Simulation summary

VSnSSe3 (space group Pm), two-dimensional (2D) nanosheet, layer count 1 by r2SCAN => work function 5.82 eV
W5Ag, (010) film, about 14 Å thick ({100} on the underlying cubic axes), with Ta for the outermost W by HSE06 => work function 4.43 eV
Fe-Pd-Au compound FePd2Au (space group P4/mmm), (110) face, 3.9 Å thick film by PBEsol => work function 5.10 eV
Ag8Cu, (001) film, about 11 Å thick ({311} on the underlying cubic axes), with Hg for the outermost Ag by AM05 (remark: doubtful) => work function 3.56 eV